Computed values

As-substituted 4H-SiC (P63mc, 2.78% of Si atoms replaced, dopant density 1.3×10²¹ cm⁻³), periodic supercell, dopant charge state q = 0, k site next to 4 C, undoped r2SCAN cell parameters, site point group 3m, SOC not included by HSE06 on r2SCAN geometries (remark: this method missed its lab check; another form is close in energy, and other methods may prefer it) → calculated shift in bandgap energy from the undoped to the doped crystal (host-like band edges) -0.050 eV
InP (space group F-43m) doped with Mg to 1.2×10²¹ cm⁻³ (6.25% substitution of In), neutral dopants in a periodic supercell, lattice constants fixed at the undoped r2SCAN+rVV10 values, without SOC by r²SCAN (remark: the same calculation in HSE06 missed its lab check) → calculated shift in bandgap energy from the undoped to the doped crystal (host-like band edges) 0.116 eV
SiGe (F-43m) with Sb on 6.25% of the Si sites (1.5×10²¹ cm⁻³), ordered alloy, periodic array of neutral dopants, at the undoped r2SCAN lattice, no spin-orbit coupling by LAK on r2SCAN geometries (remark: the same calculation in HSE06 missed its lab check) → calculated shift in bandgap energy from the undoped to the doped crystal (host-like band edges) -0.036 eV
F-43m SiGe containing 8.7×10²⁰ cm⁻³ of B_Ge defects (3.7% of Ge sites), ordered alloy, neutral dopants in a periodic supercell, undoped r2SCAN lattice parameters, without SOC by r²SCAN (remark: the same calculation in HSE06 missed its lab check) → calculated shift in bandgap energy from the undoped to the doped crystal (host-like band edges) -0.025 eV
B-doped 3C-SiC (F-43m) with 6.25% of the Si sites substituted (3.0×10²¹ cm⁻³), periodically repeated neutral dopants, lattice constants fixed at the undoped r2SCAN values, no SOC by LAK on r2SCAN geometries (remark: the same calculation in HSE06 missed its lab check) → calculated shift in bandgap energy from the undoped to the doped crystal (host-like band edges) -0.004 eV
GaN (space group P63mc) with 2.08% O occupancy of the N sites (9.2×10²⁰ O atoms per cm³), periodically repeated neutral dopants, lattice constants fixed at the undoped r2SCAN values, no SOC by HSE06 on r2SCAN geometries (remark: this method missed its lab check) → calculated shift in bandgap energy from the undoped to the doped crystal (host-like band edges) -0.174 eV
β-Ga2O3 (C2/m) containing In_Ga defects at 9.5×10²⁰ cm⁻³ (2.5% of all Ga sites), neutral dopant in a periodic supercell, site coordinated by 6 O, undoped r2SCAN lattice parameters, without SOC by HSE06 on r2SCAN geometries (remark: this method missed its lab check) → calculated shift in bandgap energy from the undoped to the doped crystal (host-like band edges) 0.015 eV
F-43m SiGe containing 7.3×10²⁰ cm⁻³ of Al_Ge defects (3.12% of Ge sites), ordered alloy, neutral dopants in a periodic supercell, undoped r2SCAN lattice parameters, without SOC by TASK on r2SCAN geometries (remark: the same calculation in HSE06 missed its lab check) → calculated shift in bandgap energy from the undoped to the doped crystal (host-like band edges) -0.058 eV
As-doped 3C-SiC (F-43m) with 3.12% of the Si sites substituted (1.5×10²¹ cm⁻³), periodically repeated neutral dopants, lattice constants fixed at the undoped r2SCAN values, no SOC by LAK on r2SCAN geometries (remark: the same calculation in HSE06 missed its lab check) → calculated shift in bandgap energy from the undoped to the doped crystal (host-like band edges) -0.039 eV
As-substituted 4H-SiC (P63mc, 2.08% of Si atoms replaced, dopant density 1.0×10²¹ cm⁻³), periodic supercell, dopant charge state q = 0, k site next to 4 C, undoped r2SCAN cell parameters, site point group 3m, SOC not included by TASK on r2SCAN geometries (remark: the same calculation in HSE06 missed its lab check; another form is close in energy, and other methods may prefer it) → calculated shift in bandgap energy from the undoped to the doped crystal (host-like band edges) -0.041 eV
InGaZnO4 (R3m) with Tl on 25% of the Ga sites (3.1×10²¹ cm⁻³), crystal with Ga and Zn in separate layers, periodic array of neutral dopants, at the undoped r2SCAN lattice, no spin-orbit coupling by LAK on r2SCAN geometries (remark: the same calculation in HSE06 missed its lab check) → calculated shift in bandgap energy from the undoped to the doped crystal (host-like band edges) -0.376 eV
F-43m SiGe containing 8.7×10²⁰ cm⁻³ of P_Ge defects (3.7% of Ge sites), ordered alloy, neutral dopants in a periodic supercell, undoped r2SCAN lattice parameters, without SOC by HSE06 on r2SCAN geometries (remark: this method missed its lab check) → calculated shift in bandgap energy from the undoped to the doped crystal (host-like band edges) -0.035 eV
F-43m SiGe containing 8.7×10²⁰ cm⁻³ of Sb_Si defects (3.7% of Si sites), ordered alloy, neutral dopants in a periodic supercell, undoped r2SCAN lattice parameters, without SOC by LAK on r2SCAN geometries (remark: the same calculation in HSE06 missed its lab check) → calculated shift in bandgap energy from the undoped to the doped crystal (host-like band edges) -0.020 eV
heavily tellurium-doped 4H-SiC (P6_3mc) with 0.781% silicon-site substitution (3.8×10²⁰ cm⁻³), charge-neutral periodic doping, hexagonal site bonded to 4 carbon atoms, cell fixed to the undoped r2SCAN lattice, dopant site symmetry 3m, no spin-orbit interaction by TASK on r2SCAN geometries (remark: not checked against measurements; another form is close in energy, and other methods may prefer it; other states lie between the host-like edges) → calculated shift in bandgap energy from the undoped to the doped crystal (host-like band edges) 0.015 eV
ZnO (P63mc) with Al on 2.08% of the Zn sites (8.8×10²⁰ cm⁻³), periodic array of neutral dopants, at the undoped r2SCAN lattice, no spin-orbit coupling by r²SCAN (remark: the same calculation in HSE06 missed its lab check) → calculated shift in bandgap energy from the undoped to the doped crystal (host-like band edges) -0.002 eV
β-Ga2O3 (C2/m) with Cl on 5.56% of the O sites (3.2×10²¹ cm⁻³), periodic array of neutral dopants, site beside 3 Ga (1 of them tetrahedral), at the undoped r2SCAN lattice, no spin-orbit coupling by TASK on r2SCAN geometries (remark: the same calculation in HSE06 missed its lab check) → calculated shift in bandgap energy from the undoped to the doped crystal (host-like band edges) -0.118 eV